Simulation summary

non-crystalline In–Ga–Zn oxide with [In]:[Ga]:[Zn] = 1:1:2, O atom (bonded to 1 In, 1 Ga and 2 Zn at 1.95 to 2.16 Å), defect-free, quenched sample 4 / DFT-r2SCAN (remark: such values missed their lab check; a learned potential made the glass) / quadrupole coupling C_Q of ¹⁷O -2.15 MHz / field-gradient asymmetry η 0.62
amorphous InGaZnO4 generated with a cooling rate of 3 K/ps, O atom (bonded to 1 In and 2 Ga; 3.22 Å from the defect) at an O vacancy (charge 0; the missing O was bonded to 2 In and 1 Zn; nearest metals Zn at 1.6 Å, In at 1.9 Å, In at 1.9 Å, Ga at 3.3 Å and Zn at 3.6 Å) / LAK on r2SCAN geometries (remark: such values missed their lab check; a learned potential made the glass) / quadrupole coupling C_Q of ¹⁷O 5.00 MHz
non-crystalline In–Ga–Zn oxide with [In]:[Ga]:[Zn] = 5:1:3, O atom (bonded to 2 In and 2 Zn; 2.83 Å from the defect) at an O vacancy holding two H (charge +2; as one H on metal and a hydroxyl; the missing O was bonded to 3 In and 1 Zn; nearest metals In at 2.0 Å, In at 2.5 Å, In at 2.6 Å, Zn at 2.6 Å and In at 3.6 Å) / HSE06 on r2SCAN geometries (remark: such values missed their lab check; a learned potential made the glass) / quadrupole coupling C_Q of ¹⁷O 2.72 MHz
a-InZnO (In:Zn = 1:1), O atom (bonded to 4 In; 2.59 Å from the defect) at an O vacancy (charge +2; the missing O was bonded to 4 In; nearest metals In at 2.3 Å, In at 2.3 Å, In at 2.3 Å, In at 2.5 Å and In at 3.3 Å) / HSE06 on r2SCAN geometries (remark: such values missed their lab check; a learned potential made the glass; the structure isn't a minimum in HSE06; includes a lasting rearrangement of the glass) / quadrupole coupling C_Q of ¹⁷O 4.38 MHz
non-crystalline In–Ga–Zn oxide with [In]:[Ga]:[Zn] = 3:1:2, O atom (bonded to 4 In; 2.63 Å from the defect) at an O vacancy (charge 0; the missing O was bonded to 2 In and 1 Ga; nearest metals In at 1.5 Å, In at 1.6 Å, Ga at 2.9 Å, Ga at 3.1 Å and In at 3.4 Å) / DFT-r2SCAN (remark: such values missed their lab check; a learned potential made the glass; it may ionize in a larger cell; includes a lasting rearrangement of the glass) / quadrupole coupling C_Q of ¹⁷O -2.18 MHz / field-gradient asymmetry η 0.81
amorphous form of In2O3, O atom (bonded to 4 In at 2.10 to 2.53 Å), defect-free, quenched sample 1 / r2SCAN with semicore states (remark: such values missed their lab check; a learned potential made the glass) / quadrupole coupling C_Q of ¹⁷O 4.76 MHz
non-crystalline In–Ga–Zn oxide with [In]:[Ga]:[Zn] = 1:3:6, O atom (bonded to 1 Ga and 3 Zn at 1.88 to 2.19 Å), defect-free, quenched sample 3 / LAK on r2SCAN geometries (remark: such values missed their lab check; a learned potential made the glass) / quadrupole coupling C_Q of ¹⁷O 2.34 MHz
non-crystalline In–Ga–Zn oxide with [In]:[Ga]:[Zn] = 1:1:4, O atom (bonded to 1 In and 3 Zn at 1.95 to 2.09 Å), defect-free, quenched sample 3 / r2SCAN with semicore states (remark: such values missed their lab check; a learned potential made the glass) / quadrupole coupling C_Q of ¹⁷O 4.35 MHz
a-InGaO (In:Ga = 1:2), O atom (bonded to 1 In and 2 Ga; 3.05 Å from the defect) at an O vacancy (charge 0; the missing O was bonded to 4 Ga; nearest metals Ga at 1.8 Å, Ga at 2.1 Å, Ga at 2.3 Å, Ga at 2.3 Å and Ga at 3.2 Å) / DFT-r2SCAN (remark: such values missed their lab check; a learned potential made the glass) / quadrupole coupling C_Q of ¹⁷O 5.53 MHz / field-gradient asymmetry η 0.24
non-crystalline In–Ga–Zn oxide with [In]:[Ga]:[Zn] = 10:1:1, O atom (bonded to 3 In; 3.19 Å from the defect) at an O vacancy holding one H (charge -1; as H on metal; the missing O was bonded to 3 In and 1 Zn; nearest metals In at 1.7 Å, In at 2.0 Å, In at 2.3 Å, In at 3.5 Å and In at 3.9 Å) / DFT-r2SCAN (remark: such values missed their lab check; a learned potential made the glass; it may ionize in a larger cell; metals trap two of the electrons, and in HSE06 such forms are almost never as stable as charge +1) / quadrupole coupling C_Q of ¹⁷O -3.35 MHz / field-gradient asymmetry η 0.59
amorphous In-Zn oxide (In:Zn = 2:1), O atom (bonded to 3 In; 2.35 Å from the defect) at interstitial H (charge -1; as a hydroxyl; nearest metals Zn at 2.3 Å, Zn at 2.5 Å, In at 2.7 Å, In at 2.9 Å and In at 2.9 Å) / DFT-r2SCAN (remark: such values missed their lab check; a learned potential made the glass; it may ionize in a larger cell; metals trap two of the electrons, and in HSE06 such forms are almost never as stable as charge +1; includes a lasting rearrangement of the glass) / quadrupole coupling C_Q of ¹⁷O 3.22 MHz / field-gradient asymmetry η 0.71
amorphous In-Ga-Zn oxide (In:Ga:Zn = 1:4:1), O atom (bonded to 1 In and 3 Ga; 2.82 Å from the defect) at interstitial H (charge -1; as H on metal; nearest metals Ga at 1.6 Å, Ga at 2.2 Å, Ga at 3.2 Å, Ga at 3.3 Å and In at 3.4 Å) / LAK on r2SCAN geometries (remark: such values missed their lab check; a learned potential made the glass; usually not the lowest form at this charge; includes a lasting rearrangement of the glass) / quadrupole coupling C_Q of ¹⁷O 3.64 MHz
non-crystalline In–Ga–Zn oxide with [In]:[Ga]:[Zn] = 3:1:1, O atom (bonded to 2 In and 1 Zn; 3.11 Å from the defect) at interstitial H (charge -1; as a hydroxyl; nearest metals Ga at 2.4 Å, Zn at 2.7 Å, Ga at 2.8 Å, Zn at 2.8 Å and Zn at 3.0 Å) / LAK on r2SCAN geometries (remark: such values missed their lab check; a learned potential made the glass; it may ionize in a larger cell; metals trap two of the electrons, and in HSE06 such forms are almost never as stable as charge +1; includes a lasting rearrangement of the glass) / quadrupole coupling C_Q of ¹⁷O 4.44 MHz
amorphous In-Ga-Zn oxide (In:Ga:Zn = 2:2:1), O atom (bonded to 2 In and 1 Zn; 3.31 Å from the defect) at interstitial H (charge -1; as a hydroxyl; nearest metals Zn at 2.5 Å, In at 2.7 Å, Zn at 2.7 Å, In at 3.0 Å and Ga at 3.1 Å) / HSE06 on r2SCAN geometries (remark: such values missed their lab check; a learned potential made the glass; metals trap two of the electrons, and in HSE06 such forms are almost never as stable as charge +1) / quadrupole coupling C_Q of ¹⁷O 5.92 MHz
amorphous In-Ga-Zn oxide (In:Ga:Zn = 2:1:1), O atom (bonded to 1 In and 2 Zn; 3.44 Å from the defect) at an O vacancy holding one H (charge -1; as H on metal; the missing O was bonded to 1 Ga and 2 Zn; nearest metals Zn at 1.6 Å, Ga at 1.6 Å, Zn at 2.2 Å, Zn at 2.6 Å and In at 3.3 Å) / HSE06 on r2SCAN geometries (remark: such values missed their lab check; a learned potential made the glass; the structure isn't a minimum in HSE06; it may ionize in a larger cell; metals trap two of the electrons, and in HSE06 such forms are almost never as stable as charge +1) / quadrupole coupling C_Q of ¹⁷O 4.85 MHz
amorphous In-Ga oxide (In:Ga = 1:1), O atom (bonded to 1 In and 2 Ga; to 2 In and 2 Ga without the defect; 3.35 Å from the defect) at an O vacancy holding two H (charge +2; as one H on metal and a hydroxyl; the missing O was bonded to 2 In and 1 Ga; nearest metals Ga at 1.9 Å, In at 2.3 Å, In at 2.3 Å, Ga at 3.6 Å and In at 3.7 Å) / LAK on r2SCAN geometries (remark: such values missed their lab check; a learned potential made the glass) / quadrupole coupling C_Q of ¹⁷O 4.17 MHz